Calculated properties

With r2SCAN meta-GGA, we obtain for La2HfIn9 (space group P4/mmm, no. 123) a nearest-neighbour bond length d(Hf–In) of 3.16 Å, a closest In–In contact distance of 3.16 Å and a nearest-neighbour bond length d(La–In) of 3.31 Å. Calculations on NaP7 (space group I41/acd) with r2SCAN meta-GGA yield a P 3p orbital occupancy per atom of 3.4 and a VBM-referenced center of mass of the occupied P 3p partial DOS of -3.65 eV. With r2SCAN meta-GGA, we obtain for SrMgPdCu (space group R3m) a volume per atom of 23.2 Å3/atom. Calculations on RhRuF6 (space group R-3) with r2SCAN meta-GGA yield an elastic stiffness constant C15 of -1.1 GPa. Calculations on C16H24Br4N2Zn (space group P1, no. 1) with r²SCAN+rVV10 yield a nearest-neighbour bond length d(N–H) of 1.03 Å, a nearest-neighbour bond length d(H–C) of 1.08 Å, a nearest-neighbour bond length d(N–C) of 1.35 Å, a closest C–C contact distance of 1.38 Å, a nearest-neighbour bond length d(H–Br) of 2.30 Å and a nearest-neighbour bond length d(Zn–Br) of 2.39 Å. Calculations on Na8SnSi6O18 (space group R-3m) with r2SCAN meta-GGA yield a Sn 5s orbital occupancy per atom of 0.6, a VBM-referenced center of mass of the occupied Sn 5s partial DOS of -7.03 eV, a Sn 5p orbital occupancy per atom of 0.9, a VBM-referenced center of mass of the occupied Sn 5p partial DOS of -4.36 eV, a Si 3p orbital occupancy per atom of 0.9 and a VBM-referenced center of mass of the occupied Si 3p partial DOS of -4.10 eV. Calculations on BaScGe (space group P4/nmm, no. 129) with r²SCAN+rVV10 yield an absolute value of the nuclear quadrupole coupling constant of scandium of 21.8 MHz, a highest ν_NQR(Sc) of 4.66 MHz, an EFG tensor eigenvalue Vzz for Ge of 4.65 ×10²¹ V/m², an asymmetry parameter of the electric field gradient at Ge of 0.00, an absolute value of the nuclear quadrupole coupling constant of germanium of 22.0 MHz and a highest ν_NQR(Ge) of 3.67 MHz. With r²SCAN+U shifted to the HSE06 gap, we obtain for Fe5W(PO4)6 (space group P1, no. 1) a n (λ = 589 nm, E at 57° to a) of 1.93, a refractive index at 589 nm for light polarized at 54° to b of 1.95 and a n (λ = 589 nm, E at 34° to a) of 2.06. Calculations on Sc3Fe2Ga6 (space group Pnma) with r2SCAN meta-GGA yield a maximum spin moment within an atomic sphere of 2.53 μB and an energy difference E_non-AM − EAM between the most stable non-altermagnetic and altermagnetic orders of -12 meV per magnetic atom. With r²SCAN+rVV10, we obtain for CuSeF (space group C2/m) a N(EF) of 0.35 per eV per atom. With r2SCAN meta-GGA, we obtain for LiGa(CO3)2 (space group R-3, no. 148) a CBM effective mass of 0.86 m_e. Calculations on Bi2Cu2ScO4Te2 (space group I4/mmm, no. 139) with r²SCAN+rVV10 yield an E_f of -1.43 eV atom⁻¹. With r²SCAN+rVV10, we obtain for Li2Ba3I8 (space group C2/m, no. 12) a nearest-neighbour bond length d(Li–I) of 2.78 Å and a nearest-neighbour bond length d(Ba–I) of 3.41 Å. Calculations on Y3Ag4Zn2 (space group C2/m, no. 12) with r2SCAN meta-GGA yield a Re(ε) at 633 nm of -12 and an ε2 at 633 nm of 10. With r2SCAN meta-GGA, we obtain for Zr2Ni3 (space group Fdd2, no. 43) a volume per atom of 15.0 Å3/atom. Calculations on RbMoBr3Cl3 (space group Cm, no. 8) with r²SCAN+U+rVV10 yield an E_f of -1.06 eV atom⁻¹. Calculations on FeSbO2At (space group P21/m, no. 11) with r²SCAN+rVV10 yield a hull distance of 201 meV atom⁻¹, a volumetric mass density of 6.44 g cm⁻³ and a SOC-corrected formation energy of -0.932 eV atom⁻¹. With r2SCAN meta-GGA, we obtain for Pt8Zn2As (space group P4/mmm, no. 123) an average Pt Bader charge of -0.26 e, an average Zn Bader charge of 0.83 e and an average As Bader charge of 0.41 e. With r2SCAN meta-GGA, we obtain for Pt2TiGa (space group I4/mmm, no. 139) a m(Pt) of 0.13 μB, a m(Ti) of 0.47 μB and a m(Ga) of 0.04 μB. With r2SCAN meta-GGA, we obtain for Sc2GaTe (space group Cmcm, no. 63) an absorptive part of the interband relative permittivity at 0.5 eV of 28, an absorptive part of the interband relative permittivity at 0.75 eV of 24, an absorptive part of the interband relative permittivity at 1 eV of 23, an absorptive part of the interband relative permittivity at 1.25 eV of 15, an absorptive part of the interband relative permittivity at 1.5 eV of 17 and an absorptive part of the interband relative permittivity at 2 eV of 10. With r²SCAN+rVV10, we obtain for C11H15Cl6NO3 (space group P21, no. 4) a hull distance of 224 meV atom⁻¹, a cohesive energy of 4.29 eV atom⁻¹ and a volumetric mass density of 1.71 g cm⁻³. With r2SCAN meta-GGA, we obtain for Ta4Pt5Sn5 (space group I-4) an EFG tensor eigenvalue Vzz for Ta of 3.43 ×10²¹ V/m², an asymmetry parameter of the electric field gradient at Ta of 0.47, an absolute value of the nuclear quadrupole coupling constant of tantalum of 263 MHz and a highest ν_NQR(Ta) of 55.1 MHz. With r2SCAN meta-GGA, we obtain for Pr3EuAl4O12 (space group C2, no. 5) a me* (DOS) of 8.5 m_e, an effective DOS Nc (T = 300 K) of 6.2e+20 per cm³, an energy separation to the next conduction band of the same spin of 4.66 eV, an exchange splitting between the conduction band minima of the two spin channels of 3.92 eV, an effective mass of holes of 4.6 m_e and a hole DOS effective mass of 4.5 m_e. With r2SCAN meta-GGA, we obtain for K3Mo4O13F·3H2O (space group P-1, no. 2) a me* (DOS) of 18 m_e, an effective DOS Nc (T = 300 K) of 1.9e+21 per cm³, an energy of the next conduction band above the lowest one of 0.03 eV, an effective mass of holes of 46 m_e, a hole DOS effective mass of 16 m_e and a NV (300 K) of 1.7e+21 per cm³.